First-principles data

Sn2CuIn (P4/mmm) by MACE-MPA-0 (machine-learned potential) -> bulk modulus 54 GPa
LuNbO4 (P2/c) by DFT-LDA (remark: doubtful: it includes the strain energy of another functional's geometry) -> heat of formation -3.55 eV per atom
PdSrH4 (#71) by DFT (PBEsol) -> lowest zone-center optical phonon frequency (negative if imaginary) 109.4 cm^-1, mean high-frequency relative permittivity 5.863, static refractive index n(0) averaged over directions 2.421
Fr2PI5 (#107) by r2SCAN meta-GGA -> hole eff. mass (directional harmonic avg.) 1.692 m₀, Γ-point frequency of the computational cell's topmost phonon branch 319.5 cm^-1